W incorporated on the Ni sublattice (WNi) in Ni₂Al₃ [P-3m1] was studied in RPBE (remark: not checked against measurements), where its defect formation energy relative to the lowest-energy W site at the Ni-rich limit where a native defect becomes spontaneous equals 1.65 eV, its defect formation energy relative to the lowest-energy W site at the Al-rich limit where a native defect becomes spontaneous equals 0.76 eV and its relative formation energy of W (most stable site = 0) at chemical potentials midway between the two limits equals 1.20 eV.